{"compound": "tetragonal Li4Rh2PbGe", "space_group": "I-42d", "method": "DFT (PBE)", "cell volume per atom [Å^3/atom]": 14.9}